conversion of Ta(CH$_3$)$_3$(NH$_2$)Cl$_2$* + H* to Ta(CH$_3$)$_2$(NH$_2$)Cl$_2$* + CH$_4$* on the N termination of ε-TaN(10-11) by harmonic transition-state theory on RPBE//rev-vdW-DF2 (remark: the barrier may be far too high, as the path may not begin at the reactant's lowest pose; the path may not begin at the reactant's pose) -> base-10 logarithm of the per-site reverse rate constant in s⁻¹ at 300 °C and unit coverages -18.4
EI fragmentation GeH$_3$(CF$_3$) + e⁻ → [CF$_3$]⁺ + GeH$_3$ + 2e⁻ (gas phase) by B2GP-PLYP-D3(BJ)//ωB97X-D3(BJ) (remark: not checked against measurements) -> thermochemical threshold at 0 K 12.31 eV
reaction Sc(acac)* → Sc(CH3C(O)CHC(CH2)O)* + H* on Al/Sc-terminated Al3Sc(111), acac: acetylacetonate by harmonic transition-state theory on rev-vdW-DF2 (remark: this method missed its lab check on barriers) -> log10 of the forward rate constant in s⁻¹ at 200 °C 5.6, log10 of the forward rate constant in s⁻¹ at 300 °C 6.8, log10 of the forward rate constant in s⁻¹ at 400 °C 7.6, base-10 logarithm of the per-site reverse rate constant in s⁻¹ at 300 °C and unit coverages 5.6
the gas-phase dissociative electron attachment e⁻ + Sn(CH2Ph)Cl3 → SnCl3 + CH2Ph⁻ by PBE0-D3(BJ)//ωB97X-D3(BJ) (remark: not checked against measurements) -> thermochemical threshold at 0 K 1.48 eV
a-InGaZnO$_4$ (low density, 4.75 g/cc), O atom (of those within 4 Å) whose 1s level changes most at an O vacancy (charge 0) by LAK with a full core hole on r2SCAN geometries (remark: such values missed their lab check; a learned potential made the glass; some sites aren't minima in HSE06; some sites include a lasting rearrangement of the glass) -> O K-edge onset shift relative to the same atom without the defect, averaged over 15 sites -0.34 eV, O K-edge absorption onset shift relative to the same atom without the defect, minimum over 15 sites -1.03 eV, shift of the O K-edge absorption threshold with respect to the same atom in the absence of the defect, maximum across 15 sites 0.22 eV, 1σ spread in the O K-edge onset shift across 15 sites 0.36 eV, avg. O K-edge XAS ΔE$_{onset}$ (3 sites bonded to 2 In + 1 Ga, ref. same atom without defect) -0.22 eV, shift of the onset of the O K-edge absorption (relative to the same atom without the defect, mean over the 4 sites where it's bonded to 1 In, 1 Ga and 1 Zn) -0.52 eV
(100) crystal plane of beta-phase ZrF$_4$, as a surface, reaction Zr* + 4 F* + 2 SiBr4(g) → Zr vacancy + ZrF2Br2(g) + 2 SiFBr3(g) at a top Zr atom (originally bonded to 6 F), cell area 1.54 nm² by ωB97M-V//r2SCAN+rVV10 (remark: r2SCAN+rVV10 missed its lab check on which materials etch) -> net reaction energy per atom removed 2.85 eV
clean Ru(0001), reaction Ru(EtCp)(dmpd) → C14H19Ru* + H* (by C-H scission; Ru(EtCp)(dmpd) = (2,4-dimethylpentadienyl)(ethylcyclopentadienyl)ruthenium) at a full inhibitor layer of trimethoxy(propyl)silane (bound by Si(nPr)(OMe)3 → SiC6H15O3* + ½ H2; 1.9 per nm²), less one molecule per cell,, lateral cell area 1.57 nm², under 10 Pa of gas by transition-state theory on rev-vdW-DF2//r2SCAN+rVV10 (remark: not checked against measurements; assumes that the H is carried off; with estimated vibrations) -> log₁₀ of the net reaction rate per surface site (s⁻¹) at 150 °C, side reactions ignored 4.2, log₁₀ of the net reaction rate per surface site (s⁻¹) at 250 °C, side reactions ignored 4.1, log₁₀ of the net reaction rate per surface site (s⁻¹) at 350 °C, side reactions ignored 4.1
zinc-blende aluminium arsenide in F-43m, cubic, Mn$_{Al}$ by HSE06 (remark: less sure for a partly filled d or f shell; a charge may not be stable; this method missed its lab check) -> trap level E$_t$ − E$_v$ (+/0) 0.04 eV, trap depth E$_c$ − E$_t$ (+/0) 2.05 eV
amorphous In-Zn oxide (In:Zn = 1:3), Zn atom (bonded to 5 O at 1.96 to 2.39 Å), defect-free, quenched sample 2 by r2SCAN with semicore states (remark: such values missed their lab check; a learned potential made the glass) -> ⁶⁷Zn quadrupole coupling constant (C_Q) 21.6 MHz
V_O + 2 H near the a-Al$_2$O$_3$/a-SiO$_2$ interface, 0.6 Å into the a-Al$_2$O$_3$ from interface 1 by TASK (remark: one site in one model; a metastable level in HSE06; includes a wider rearrangement of the stack; the same calculation in HSE06 missed its lab check) -> defect level (+2/+1) above E$_V$ of a-Al$_2$O$_3$ 4.31 eV, defect level (+1/0) above E$_V$ of a-Al$_2$O$_3$ 0.03 eV
H at the Σ5 (210)[001] symmetric tilt grain boundary in fcc Ir, interstitial dopant, areal concentration 6.05×10¹⁸ m⁻² by r²SCAN -> nearest-neighbour H–Ir spacing (minimum) 1.79 Å, QTAIM (Bader) atomic charge of the H solute -0.03 e, additional expansion perpendicular to the boundary plane vs. the clean boundary 0.08 Å
4H-carborundum, S$_{Si}$, Si_k site, net magnetic moment 1 μB when the charge is -1 and 0 μB when it is -2 by r²SCAN (remark: one charge would lose its carrier to a band; such values missed their lab check) -> structural relaxation energy of the q = -1 state from the atomic positions of the q = -2 state 0.38 eV, Huang–Rhys factor on the q = -1 potential energy surface, starting from the q = -2 structure 8.4, effective phonon energy ħΩ in charge state -1, along the -1/-2 configuration coordinate 38 meV, structural relaxation energy of the q = -2 state from the atomic positions of the q = -1 state 0.37 eV, Huang–Rhys factor on the q = -2 potential energy surface, starting from the q = -1 structure 8.2, effective phonon energy ħΩ in charge state -2, along the -1/-2 configuration coordinate 38 meV
isolated neutral Mn–Y atom pair, lowest-energy state found, with respect to the isolated atoms by scalar-relativistic LDA (remark: not checked against measurements) -> interaction potential at an internuclear distance of 2 Å -2.487 eV, interaction potential at an internuclear distance of 2.2 Å -2.361 eV
(-111)-oriented monoclinic HfO$_2$ after surface hydroxylation (2.3 × 10¹⁴ terminal and 2.3 × 10¹⁴ bridging OH groups/cm²), C atom (bonded to 2 H and 2 C; one of 2 alike) of intact adsorbed BuNH2, at a coverage of 0.76/nm² by r2SCAN+rVV10 -> d(C–H) 1.10 Å, C–C bond length 1.52 Å, height h above the top non-H atom of the adsorbate-free slab 2.2 Å
HfZrO4 in Cmmm, Y on Hf's site by DD-RSH-CAM (remark: a lower state may be missing; the carriers may be the host's own; a charge may not be stable; a further charge may be stable; this method missed its lab check) -> maximum stable charge state, q$_{max}$ 1 e
2H-MoS2 in P63/mmc, interstitial Ti, in the growth that favours it most, with chemical potentials relative to the elements of -1.96 eV for Ti by r2SCAN+rVV10 with HSE06 band edges (remark: a lower state may be missing; not checked against measurements) -> formation energy (charge +3, Fermi level at VBM) 0.61 eV, formation energy (charge +2, Fermi level at VBM) 0.80 eV, formation energy (charge +1, Fermi level at VBM) 1.98 eV, energy of defect formation with the Fermi level at the gap centre 2.28 eV